{"formula": "neutral Co atom interacting with a neutral Re atom in vacuum", "case": "Φ = V/VC, with VC the bare-nucleus Coulomb repulsion, lowest electronic state found", "xc": "scalar-relativistic r2SCAN", "remark": "not checked against measurements", "screening function at r = 0.3 Å": 0.113, "screening function at r = 0.35 Å": 0.0872, "screening function at r = 0.4 Å": 0.0672, "screening function at r = 0.45 Å": 0.0527, "screening function at r = 0.5 Å": 0.0419, "screening function at r = 0.6 Å": 0.0270}
{"formula": "neutral Ni atom interacting with a neutral In atom in vacuum", "case": "Φ = V/VC, with VC the bare-nucleus Coulomb repulsion, lowest electronic state found", "xc": "scalar-relativistic r2SCAN", "remark": "not checked against measurements", "screening function at r = 1.3 Å": 0.00252, "screening function at r = 1.4 Å": 0.00168, "screening function at r = 1.5 Å": 0.00108, "screening function at r = 1.6 Å": 0.000665, "screening function at r = 1.8 Å": 0.000174, "screening function at r = 2 Å": -5.42e-05}